Computed values

- PtRu in R-3m: r2SCAN magnetic moment 0.0 μB/atom
- FeSbZr in F-43m, elements: metals: r2SCAN (remark: another defect is cheaper) energy of the cheapest swap of two unlike atoms 4.25 eV
- CdKNaTe2 in P3m1: HSE06 calculated least direct gap 1.44 eV
- CsAl3Sb2Te2 in I-4m2: HSE06+D3 formation energy -0.5 eV/atom